Crystal  Symmetry  System  Method  Result
Heusler Fe2TiSb  -  j: 0.4, double counting: fixed, kelvin: 600  PBEsol+DMFT at 600 K with J = 0.4 eV and a fixed double counting  spectral weight on magnetic ions normalised to the total at the poorer edge of the DMFT energy gap, assigned 0 if there is no gap or a broad band sets it 0.0 %
Pd2MnSn  Fm-3m  double counting: fixed, kelvin: 600  PBEsol+DMFT at 600 K with a fixed double counting  spectral weight on magnetic ions normalised to the total at the poorer edge of the DMFT energy gap, assigned 0 if there is no gap or a broad band sets it 0.0 %
Mn3Cu3GeAs2  P-62m  double counting: fixed, kelvin: 600  PBEsol+DMFT at 600 K with a fixed double counting  spectral weight on magnetic ions normalised to the total at the poorer edge of the DMFT energy gap, assigned 0 if there is no gap or a broad band sets it 0.0 %
Lu10Mn12CuC18  No. 217  j: 0.9, double counting: fixed, kelvin: 600  PBEsol+DMFT at 600 K with J = 0.9 eV and a fixed double counting  spectral weight on magnetic ions normalised to the total at the poorer edge of the DMFT energy gap, assigned 0 if there is no gap or a broad band sets it 0.0 %
V8O  P42/mnm  -  PBEsol+DMFT at 600 K with a fixed double counting  spectral weight on magnetic ions normalised to the total at the poorer edge of the DMFT energy gap, assigned 0 if there is no gap or a broad band sets it 0.0 %
Ca2MnO3  No. 164  u: 6.5, double counting: following, kelvin: 600  PBEsol+DMFT at 600 K with U = 6.5 eV  spectral weight on magnetic ions normalised to the total at the poorer edge of the DMFT energy gap, assigned 0 if there is no gap or a broad band sets it 16 %
La2AlVO6  P21/c  double counting: following, kelvin: 1200  PBEsol+DMFT at 1200 K  spectral weight on magnetic ions normalised to the total at the poorer edge of the DMFT energy gap, assigned 0 if there is no gap or a broad band sets it 84 %
YFe6Al6  No. 71  double counting: fixed, kelvin: 600  PBEsol+DMFT at 600 K with a fixed double counting  spectral weight on magnetic ions normalised to the total at the poorer edge of the DMFT energy gap, assigned 0 if there is no gap or a broad band sets it 0.0 %
TiFe  Pm-3m  double counting: fixed, kelvin: 600  PBEsol+DMFT at 600 K with a fixed double counting  spectral weight on magnetic ions normalised to the total at the poorer edge of the DMFT energy gap, assigned 0 if there is no gap or a broad band sets it 0.0 %
VMnSi  Pnma  double counting: fixed, kelvin: 600  PBEsol+DMFT at 600 K with a fixed double counting  spectral weight on magnetic ions normalised to the total at the poorer edge of the DMFT energy gap, assigned 0 if there is no gap or a broad band sets it 0.0 %; DMFT lasting moment m averaged over the Mn sites 1.6 μ_B
ordered MnGa0.6Al0.4  No. 123  double counting: fixed, kelvin: 600  PBEsol+DMFT at 600 K with a fixed double counting  spectral weight on magnetic ions normalised to the total at the poorer edge of the DMFT energy gap, assigned 0 if there is no gap or a broad band sets it 0.0 %
NaTiS2  No. 166  double counting: fixed, kelvin: 600  PBEsol+DMFT at 600 K with a fixed double counting  spectral weight on magnetic ions normalised to the total at the poorer edge of the DMFT energy gap, assigned 0 if there is no gap or a broad band sets it 0.0 %
BaAcMnFeO6  No. 216  double counting: following, kelvin: 600  PBEsol+DMFT at 600 K  spectral weight on magnetic ions normalised to the total at the poorer edge of the DMFT energy gap, assigned 0 if there is no gap or a broad band sets it 10 %
quadruple perovskite CaCu3Fe4O12  No. 204  double counting: fixed, kelvin: 600  PBEsol+DMFT at 600 K with a fixed double counting  spectral weight on magnetic ions normalised to the total at the poorer edge of the DMFT energy gap, assigned 0 if there is no gap or a broad band sets it 0.0 %
rhombohedral BiFeO3  R3c  double counting: following, kelvin: 600  PBEsol+DMFT at 600 K  spectral weight on magnetic ions normalised to the total at the poorer edge of the DMFT energy gap, assigned 0 if there is no gap or a broad band sets it 19 %
CaMnO2  Fd-3m  double counting: following, kelvin: 600  PBEsol+DMFT at 600 K  spectral weight on magnetic ions normalised to the total at the poorer edge of the DMFT energy gap, assigned 0 if there is no gap or a broad band sets it 0.0 %; DMFT lasting moment m averaged over the Mn sites 4.9 μ_B